Simulation summary

## ZrTaNbVC4 (R3m), +2% biaxial strain in the (0001) plane
r2SCAN+D3(BJ)-ATM+SOC results
DOS(E$_F$): 0.437 states/eV per atom